We ran PBEsol+D3(BJ) on Al4GaNP4 (Imm2, No. 44) (remark: doubtful: it includes the strain energy of another functional's geometry) and found that its enthalpy of mixing ΔH_mix from the Imm2 end members Ga5NP4 and Al5NP4 is 22.06 meV/atom.